Calculated properties

r2SCAN+rVV10 run on RbZnUTe3 (space group #11) finished: 4p-projected electron count per Rb site in the occupied bands = 6.0, normalized first moment of the occupied Rb 4p projected density of states about the VBM = -12.50 eV, 3d-projected electron count per Zn site in the occupied bands = 10, normalized first moment of the occupied Zn 3d projected density of states about the VBM = -8.40 eV, 6d-projected electron count per U site in the occupied bands = 2.1, 5f-projected electron count per U site in the occupied bands = 3.2
r2SCAN run on TbAgAs2 (space group Pnma) finished: 5d-projected electron count per Tb site in the occupied bands = 2.1, 4d-projected electron count per Ag site in the occupied bands = 9.8, barycentre of the filled part of the Ag 4d band referenced to the Fermi energy = -4.78 eV, 4s-projected electron count per As site in the occupied bands = 1.6, barycentre of the filled part of the As 4s band referenced to the Fermi energy = -10.86 eV, 4p-projected electron count per As site in the occupied bands = 3.7
r2SCAN run on La2CoAgN (space group #123) finished: 4d-projected electron count per Ag site in the occupied bands = 9.7, barycentre of the filled part of the Ag 4d band referenced to the Fermi energy = -5.40 eV, 2p-projected electron count per N site in the occupied bands = 4.1, barycentre of the filled part of the N 2p band referenced to the Fermi energy = -4.23 eV
r2SCAN run on SrZn3Sn3 (space group #166) finished: 3d-projected electron count per Zn site in the occupied bands = 10, barycentre of the filled part of the Zn 3d band referenced to the Fermi energy = -7.59 eV, 5s-projected electron count per Sn site in the occupied bands = 1.7, barycentre of the filled part of the Sn 5s band referenced to the Fermi energy = -6.95 eV, 5p-projected electron count per Sn site in the occupied bands = 3.2, barycentre of the filled part of the Sn 5p band referenced to the Fermi energy = -2.48 eV
r2SCAN+rVV10 run on C13H18BrNO2S (space group #2) finished: 2p-projected electron count per N site in the occupied bands = 3.9, normalized first moment of the occupied N 2p projected density of states about the VBM = -4.39 eV, 3p-projected electron count per S site in the occupied bands = 1.5, normalized first moment of the occupied S 3p projected density of states about the VBM = -6.88 eV, 4p-projected electron count per Br site in the occupied bands = 5.1, normalized first moment of the occupied Br 4p projected density of states about the VBM = -1.17 eV
r2SCAN run on FrAmO2(NO3)3 (space group #167) finished: 2p-projected electron count per O site in the occupied bands = 4.4, normalized first moment of the occupied O 2p projected density of states about the VBM = -2.61 eV
r2SCAN+rVV10 run on KTl3Pu2Se6 (space group #12) finished: 3p-projected electron count per K site in the occupied bands = 6.0, normalized first moment of the occupied K 3p projected density of states about the VBM = -13.41 eV, 6s-projected electron count per Tl site in the occupied bands = 1.9, normalized first moment of the occupied Tl 6s projected density of states about the VBM = -4.55 eV, 6p-projected electron count per Tl site in the occupied bands = 1.0, 6d-projected electron count per Pu site in the occupied bands = 2.3
r2SCAN run on V2MnB2 (space group #71) finished: 3d-projected electron count per V site in the occupied bands = 3.9, barycentre of the filled part of the V 3d band referenced to the Fermi energy = -2.31 eV, 3d-projected electron count per Mn site in the occupied bands = 5.8, barycentre of the filled part of the Mn 3d band referenced to the Fermi energy = -2.67 eV, 2p-projected electron count per B site in the occupied bands = 2.7, barycentre of the filled part of the B 2p band referenced to the Fermi energy = -4.20 eV
r2SCAN+U+rVV10 run on Sr3Pb3Cu3O8Cl (space group #6) finished: 6s-projected electron count per Pb site in the occupied bands = 1.7, barycentre of the filled part of the Pb 6s band referenced to the Fermi energy = -7.13 eV, 6p-projected electron count per Pb site in the occupied bands = 1.2, barycentre of the filled part of the Pb 6p band referenced to the Fermi energy = -3.90 eV, 3d-projected electron count per Cu site in the occupied bands = 9.4, barycentre of the filled part of the Cu 3d band referenced to the Fermi energy = -3.79 eV
r2SCAN run on BaNi3Si2 (space group #12) finished: 5p-projected electron count per Ba site in the occupied bands = 6.0, barycentre of the filled part of the Ba 5p band referenced to the Fermi energy = -13.63 eV, 3d-projected electron count per Ni site in the occupied bands = 8.9, barycentre of the filled part of the Ni 3d band referenced to the Fermi energy = -2.20 eV, 3p-projected electron count per Si site in the occupied bands = 3.3, barycentre of the filled part of the Si 3p band referenced to the Fermi energy = -3.30 eV
r2SCAN run on ScPtGe (space group #189) finished: 3d-projected electron count per Sc site in the occupied bands = 1.8, barycentre of the filled part of the Sc 3d band referenced to the Fermi energy = -2.75 eV, 5d-projected electron count per Pt site in the occupied bands = 8.9, barycentre of the filled part of the Pt 5d band referenced to the Fermi energy = -4.23 eV, 4s-projected electron count per Ge site in the occupied bands = 1.5, barycentre of the filled part of the Ge 4s band referenced to the Fermi energy = -9.31 eV
r2SCAN run on YPt6In (space group #123) finished: 4d-projected electron count per Y site in the occupied bands = 2.2, barycentre of the filled part of the Y 4d band referenced to the Fermi energy = -3.28 eV, 5d-projected electron count per Pt site in the occupied bands = 9.0, barycentre of the filled part of the Pt 5d band referenced to the Fermi energy = -3.06 eV, 5s-projected electron count per In site in the occupied bands = 1.2, barycentre of the filled part of the In 5s band referenced to the Fermi energy = -6.21 eV
r2SCAN run on LaHg3 (space group #194) finished: 5d-projected electron count per La site in the occupied bands = 2.8, barycentre of the filled part of the La 5d band referenced to the Fermi energy = -2.11 eV, 4f-projected electron count per La site in the occupied bands = 0.2, barycentre of the filled part of the La 4f band referenced to the Fermi energy = -1.79 eV, 5d-projected electron count per Hg site in the occupied bands = 9.9, barycentre of the filled part of the Hg 5d band referenced to the Fermi energy = -7.54 eV
r2SCAN run on FeAlB (space group Pmma) finished: 3d-projected electron count per Fe site in the occupied bands = 7.0, barycentre of the filled part of the Fe 3d band referenced to the Fermi energy = -2.28 eV, 3p-projected electron count per Al site in the occupied bands = 2.0, barycentre of the filled part of the Al 3p band referenced to the Fermi energy = -5.50 eV, 2p-projected electron count per B site in the occupied bands = 2.7, barycentre of the filled part of the B 2p band referenced to the Fermi energy = -4.70 eV
r2SCAN run on Ba6MgCu2 (space group #71) finished: 5p-projected electron count per Ba site in the occupied bands = 6.0, barycentre of the filled part of the Ba 5p band referenced to the Fermi energy = -14.46 eV, 3d-projected electron count per Cu site in the occupied bands = 9.9, barycentre of the filled part of the Cu 3d band referenced to the Fermi energy = -2.70 eV
r2SCAN run on Ti3Nb3Si2 (space group #155) finished: 3d-projected electron count per Ti site in the occupied bands = 2.9, barycentre of the filled part of the Ti 3d band referenced to the Fermi energy = -1.57 eV, 4d-projected electron count per Nb site in the occupied bands = 4.5, barycentre of the filled part of the Nb 4d band referenced to the Fermi energy = -1.89 eV, 3p-projected electron count per Si site in the occupied bands = 3.1, barycentre of the filled part of the Si 3p band referenced to the Fermi energy = -3.29 eV